At the HLE17 level, the rhodium cobalt silicide Rh4CoSi2 in R-3m, No. 166 (spin-parallel state) shows a magnetization M of 0.35 μB per atom.
According to BEEF-vdW, PdPbI6 in R-3m has an atomic volume of 44.9 Å^3/atom.
According to GFN1-xTB (tight binding), ordered PbSe0.5Te0.5 in R-3m, No. 166 has an atomic volume of 27.9 Å^3/atom.
At the r²SCAN level, the copper silver lead telluride Cu3AgPb2Te6 in P1, No. 1 (+1.5% [001] uniaxial strain) shows a N(E) within ~0.4 eV of EF of 0.508 states/eV per atom, an E_strain of 0.899 meV atom⁻¹ and an applied uniaxial stress (σ > 0 for tension) of 0.579 GPa.